Calculated properties

compound	space group	system	functional	remark	result
Ni3Sn-type LaAl3	P63/mmc	r2SCAN structure	r2SCAN + Boltzmann transport with a constant mean free path	this method missed its lab check; the mean Hall coefficient's sign depends on the scattering that is assumed; the bands' parts of the mean Hall coefficient nearly cancel, so unequal scattering could change even its sign; so anisotropic that a polycrystal's value can lie far from the mean	ordinary low-field Hall coefficient R_H for B ∥ a at 295 K (negative for electrons) 2.71 ×10⁻¹⁰ m³/C; ordinary part of the weak-field Hall coefficient at 295 K for H//c (R_H < 0 if electron-like) -9.70 ×10⁻¹⁰ m³/C; low-field ordinary Hall constant at 295 K, averaged over field directions (positive if hole-like) -1.43 ×10⁻¹⁰ m³/C
Sc2Os5B4	Pbam	r2SCAN structure, axes c < a < b	LAK + Boltzmann transport with a constant mean free path	the same calculation in r2SCAN missed its lab check; so anisotropic that a polycrystal's value can lie far from the mean	ordinary low-field Hall coefficient R_H for B ∥ a at 295 K (negative for electrons) 19.4 ×10⁻¹⁰ m³/C; ordinary Hall effect (OHE) coefficient in a weak b-axis magnetic field at 295 K (negative for electrons) -42.8 ×10⁻¹⁰ m³/C; ordinary part of the weak-field Hall coefficient at 295 K for H//c (R_H < 0 if electron-like) -18.9 ×10⁻¹⁰ m³/C; low-field ordinary Hall constant at 295 K, averaged over field directions (positive if hole-like) -14.1 ×10⁻¹⁰ m³/C
Nb7B6C3	Cmmm, #65	crystal structure from r2SCAN, cell edges a, c, b in order of increasing length	r2SCAN + Boltzmann transport with a constant relaxation time	this method missed its lab check on Hall coefficients for a constant mean free path; so anisotropic that a polycrystal's value can lie far from the mean	ordinary low-field Hall coefficient R_H for B ∥ a at 295 K (negative for electrons) -9.56 ×10⁻¹⁰ m³/C; ordinary Hall effect (OHE) coefficient in a weak b-axis magnetic field at 295 K (negative for electrons) -9.07 ×10⁻¹⁰ m³/C; ordinary part of the weak-field Hall coefficient at 295 K for H//c (R_H < 0 if electron-like) -5.57 ×10⁻¹⁰ m³/C; low-field ordinary Hall constant at 295 K, averaged over field directions (positive if hole-like) -8.07 ×10⁻¹⁰ m³/C
Pb3Y	Pm-3m, #221	at the r2SCAN equilibrium geometry	r2SCAN + SOC + Boltzmann transport with a constant relaxation time	the same calculation in r2SCAN missed its lab check on Hall coefficients for a constant mean free path	initial slope dρ_H/dB of the ordinary Hall resistivity at 295 K (negative if electron-like) 4.55 ×10⁻¹⁰ m³/C
GaHf2	I4/mcm, #140	at the r2SCAN equilibrium geometry	r2SCAN + SOC + Boltzmann transport with a constant relaxation time	the same calculation in r2SCAN missed its lab check on Hall coefficients for a constant mean free path	ordinary low-field Hall coefficient R_H for B ∥ a at 295 K (negative for electrons) 1.19 ×10⁻¹⁰ m³/C; ordinary part of the weak-field Hall coefficient at 295 K for H//c (R_H < 0 if electron-like) 5.99 ×10⁻¹⁰ m³/C; low-field ordinary Hall constant at 295 K, averaged over field directions (positive if hole-like) 2.79 ×10⁻¹⁰ m³/C
Ga2Ca	P6_3/mmc, #194	at the r2SCAN equilibrium geometry	PBEsol + Boltzmann transport with a constant mean free path	the same calculation in r2SCAN missed its lab check; the mean Hall coefficient's sign depends on the scattering that is assumed	ordinary low-field Hall coefficient R_H for B ∥ a at 295 K (negative for electrons) -5.22 ×10⁻¹⁰ m³/C; ordinary part of the weak-field Hall coefficient at 295 K for H//c (R_H < 0 if electron-like) -16.3 ×10⁻¹⁰ m³/C; low-field ordinary Hall constant at 295 K, averaged over field directions (positive if hole-like) -8.90 ×10⁻¹⁰ m³/C
CsCl-type MgPd	Pm-3m	r2SCAN structure	HSE06 + Boltzmann transport with a constant relaxation time	the same calculation in r2SCAN missed its lab check on Hall coefficients for a constant mean free path; the lattice has imaginary phonons at 295 K in one or more functionals	initial slope dρ_H/dB of the ordinary Hall resistivity at 295 K (negative if electron-like) -0.198 ×10⁻¹⁰ m³/C
lanthanum ditelluride (LaTe2)	Pma2, #28	r2SCAN-relaxed structure, b < a < c	r2SCAN + SOC + Boltzmann transport with a constant mean free path	the same calculation in r2SCAN missed its lab check; without dispersion, so weakly bound layers or chains may lie too far apart; its Fermi surface is small, so slight doping could change this greatly; so anisotropic that a polycrystal's value can lie far from the mean	ordinary low-field Hall coefficient R_H for B ∥ a at 295 K (negative for electrons) -807 ×10⁻¹⁰ m³/C; ordinary Hall effect (OHE) coefficient in a weak b-axis magnetic field at 295 K (negative for electrons) -466 ×10⁻¹⁰ m³/C; ordinary part of the weak-field Hall coefficient at 295 K for H//c (R_H < 0 if electron-like) 335 ×10⁻¹⁰ m³/C; low-field ordinary Hall constant at 295 K, averaged over field directions (positive if hole-like) -313 ×10⁻¹⁰ m³/C
Be3Nb	R-3m, #166	at the r2SCAN equilibrium geometry	PBEsol + Boltzmann transport with a constant mean free path	the same calculation in r2SCAN missed its lab check	ordinary low-field Hall coefficient R_H for B ∥ a at 295 K (negative for electrons) -5.21 ×10⁻¹⁰ m³/C; ordinary part of the weak-field Hall coefficient at 295 K for H//c (R_H < 0 if electron-like) -3.31 ×10⁻¹⁰ m³/C; low-field ordinary Hall constant at 295 K, averaged over field directions (positive if hole-like) -4.58 ×10⁻¹⁰ m³/C
TlPt5Si	P4/mmm, #123	at the r2SCAN equilibrium geometry	r2SCAN + Boltzmann transport with a constant mean free path	this method missed its lab check	ordinary low-field Hall coefficient R_H for B ∥ a at 295 K (negative for electrons) 6.43 ×10⁻¹⁰ m³/C; ordinary part of the weak-field Hall coefficient at 295 K for H//c (R_H < 0 if electron-like) 2.38 ×10⁻¹⁰ m³/C; low-field ordinary Hall constant at 295 K, averaged over field directions (positive if hole-like) 5.08 ×10⁻¹⁰ m³/C
GaNiLa	P2_1/c, #14	r2SCAN-relaxed structure, a < b < c	HSE06 + Boltzmann transport with a constant mean free path	the same calculation in r2SCAN missed its lab check	low-field ordinary Hall constant at 295 K, averaged over field directions (positive if hole-like) 0.047 ×10⁻¹⁰ m³/C
Cu2LaSi2	I4/mmm, #139	at the r2SCAN equilibrium geometry	PBEsol + Boltzmann transport with a constant mean free path	the same calculation in r2SCAN missed its lab check	ordinary low-field Hall coefficient R_H for B ∥ a at 295 K (negative for electrons) 4.05 ×10⁻¹⁰ m³/C; ordinary part of the weak-field Hall coefficient at 295 K for H//c (R_H < 0 if electron-like) 1.98 ×10⁻¹⁰ m³/C; low-field ordinary Hall constant at 295 K, averaged over field directions (positive if hole-like) 3.36 ×10⁻¹⁰ m³/C
Pt9Sc5Si7	P-6, #174	at the r2SCAN equilibrium geometry	r2SCAN + Boltzmann transport with a constant relaxation time	this method missed its lab check on Hall coefficients for a constant mean free path; so anisotropic that a polycrystal's value can lie far from the mean	ordinary low-field Hall coefficient R_H for B ∥ a at 295 K (negative for electrons) 24.2 ×10⁻¹⁰ m³/C; ordinary part of the weak-field Hall coefficient at 295 K for H//c (R_H < 0 if electron-like) -29.1 ×10⁻¹⁰ m³/C; low-field ordinary Hall constant at 295 K, averaged over field directions (positive if hole-like) 6.45 ×10⁻¹⁰ m³/C
ThCr2Si2-type Co2SrSi2	-	at the r2SCAN equilibrium geometry	HSE06 + Boltzmann transport with a constant relaxation time	the same calculation in r2SCAN missed its lab check on Hall coefficients for a constant mean free path; the mean Hall coefficient's sign depends on the scattering that is assumed	ordinary low-field Hall coefficient R_H for B ∥ a at 295 K (negative for electrons) 5.63 ×10⁻¹⁰ m³/C; ordinary part of the weak-field Hall coefficient at 295 K for H//c (R_H < 0 if electron-like) -2.05 ×10⁻¹⁰ m³/C; low-field ordinary Hall constant at 295 K, averaged over field directions (positive if hole-like) 3.07 ×10⁻¹⁰ m³/C
NiAs-type scandium monotelluride	-	at the r2SCAN equilibrium geometry	PBEsol + Boltzmann transport with a constant mean free path	the same calculation in r2SCAN missed its lab check; without dispersion, so weakly bound layers or chains may lie too far apart; so anisotropic that a polycrystal's value can lie far from the mean	ordinary low-field Hall coefficient R_H for B ∥ a at 295 K (negative for electrons) -2.62 ×10⁻¹⁰ m³/C; ordinary part of the weak-field Hall coefficient at 295 K for H//c (R_H < 0 if electron-like) 9.81 ×10⁻¹⁰ m³/C; low-field ordinary Hall constant at 295 K, averaged over field directions (positive if hole-like) 1.52 ×10⁻¹⁰ m³/C
PtBaGe3	I4mm, #107	at the r2SCAN equilibrium geometry	PBEsol + Boltzmann transport with a constant relaxation time	the same calculation in r2SCAN missed its lab check on Hall coefficients for a constant mean free path; a component's sign depends on the scattering that is assumed	ordinary low-field Hall coefficient R_H for B ∥ a at 295 K (negative for electrons) 2.38 ×10⁻¹⁰ m³/C; ordinary part of the weak-field Hall coefficient at 295 K for H//c (R_H < 0 if electron-like) 5.66 ×10⁻¹⁰ m³/C; low-field ordinary Hall constant at 295 K, averaged over field directions (positive if hole-like) 3.47 ×10⁻¹⁰ m³/C
LaMg4Cu	P-62m	r2SCAN structure	LAK + Boltzmann transport with a constant relaxation time	the same calculation in r2SCAN missed its lab check on Hall coefficients for a constant mean free path; so anisotropic that a polycrystal's value can lie far from the mean	ordinary low-field Hall coefficient R_H for B ∥ a at 295 K (negative for electrons) 2.83 ×10⁻¹⁰ m³/C; ordinary part of the weak-field Hall coefficient at 295 K for H//c (R_H < 0 if electron-like) 12.9 ×10⁻¹⁰ m³/C; low-field ordinary Hall constant at 295 K, averaged over field directions (positive if hole-like) 6.20 ×10⁻¹⁰ m³/C
ordered Mg0.5Zn0.5Ag	Fm-3m, #225	-	r2SCAN + Boltzmann transport with electron-phonon scattering	this method missed its lab check on Hall coefficients for a constant mean free path	initial slope dρ_H/dB of the ordinary Hall resistivity at 295 K (negative if electron-like) 0.281 ×10⁻¹⁰ m³/C; phonon-limited μ_H(295 K) 5.9 cm2/V·s
Cd3Lu	Cmcm, #63	r2SCAN cell and atomic positions, with b > a > c	r2SCAN + SOC + Boltzmann transport with a constant relaxation time	the same calculation in r2SCAN missed its lab check on Hall coefficients for a constant mean free path; the mean Hall coefficient's sign depends on the scattering that is assumed	ordinary low-field Hall coefficient R_H for B ∥ a at 295 K (negative for electrons) -1.16 ×10⁻¹⁰ m³/C; ordinary Hall effect (OHE) coefficient in a weak b-axis magnetic field at 295 K (negative for electrons) -0.557 ×10⁻¹⁰ m³/C; ordinary part of the weak-field Hall coefficient at 295 K for H//c (R_H < 0 if electron-like) -0.191 ×10⁻¹⁰ m³/C; low-field ordinary Hall constant at 295 K, averaged over field directions (positive if hole-like) -0.637 ×10⁻¹⁰ m³/C
Ta3Ni2Si	Fd-3m	r2SCAN structure	r2SCAN + SOC + Boltzmann transport with a constant mean free path	the same calculation in r2SCAN missed its lab check; the mean Hall coefficient's sign depends on the scattering that is assumed	initial slope dρ_H/dB of the ordinary Hall resistivity at 295 K (negative if electron-like) -4.21 ×10⁻¹⁰ m³/C
Ag5RbSe3	P4/nbm, #125	at the r2SCAN equilibrium geometry	r2SCAN + Boltzmann transport with a constant mean free path	this method missed its lab check; its Fermi surface is small, so slight doping could change this greatly; a component's sign depends on the scattering that is assumed; the bands' parts of the mean Hall coefficient nearly cancel, so unequal scattering could change even its sign; so anisotropic that a polycrystal's value can lie far from the mean	ordinary low-field Hall coefficient R_H for B ∥ a at 295 K (negative for electrons) -174 ×10⁻¹⁰ m³/C; ordinary part of the weak-field Hall coefficient at 295 K for H//c (R_H < 0 if electron-like) 30.0 ×10⁻¹⁰ m³/C; low-field ordinary Hall constant at 295 K, averaged over field directions (positive if hole-like) -106 ×10⁻¹⁰ m³/C
Zr5Te4	I4/m, #87	at the r2SCAN equilibrium geometry	HSE06 + Boltzmann transport with a constant relaxation time	the same calculation in r2SCAN missed its lab check on Hall coefficients for a constant mean free path; a component's sign depends on the scattering that is assumed	ordinary low-field Hall coefficient R_H for B ∥ a at 295 K (negative for electrons) 1.58 ×10⁻¹⁰ m³/C; ordinary part of the weak-field Hall coefficient at 295 K for H//c (R_H < 0 if electron-like) 9.67 ×10⁻¹⁰ m³/C; low-field ordinary Hall constant at 295 K, averaged over field directions (positive if hole-like) 4.28 ×10⁻¹⁰ m³/C
LiPd	P-6m2	r2SCAN structure	LAK + Boltzmann transport with a constant relaxation time	the same calculation in r2SCAN missed its lab check on Hall coefficients for a constant mean free path; so anisotropic that a polycrystal's value can lie far from the mean	ordinary low-field Hall coefficient R_H for B ∥ a at 295 K (negative for electrons) -1.23 ×10⁻¹⁰ m³/C; ordinary part of the weak-field Hall coefficient at 295 K for H//c (R_H < 0 if electron-like) -1.86 ×10⁻¹⁰ m³/C; low-field ordinary Hall constant at 295 K, averaged over field directions (positive if hole-like) -1.44 ×10⁻¹⁰ m³/C
Pb2Pd3As	Cmc2_1, #36	DFT structure at the r2SCAN level, a axis longest and c shortest	LAK + Boltzmann transport with a constant relaxation time	the same calculation in r2SCAN missed its lab check on Hall coefficients for a constant mean free path	ordinary low-field Hall coefficient R_H for B ∥ a at 295 K (negative for electrons) -3.41 ×10⁻¹⁰ m³/C; ordinary Hall effect (OHE) coefficient in a weak b-axis magnetic field at 295 K (negative for electrons) -1.83 ×10⁻¹⁰ m³/C; ordinary part of the weak-field Hall coefficient at 295 K for H//c (R_H < 0 if electron-like) -4.42 ×10⁻¹⁰ m³/C; low-field ordinary Hall constant at 295 K, averaged over field directions (positive if hole-like) -3.22 ×10⁻¹⁰ m³/C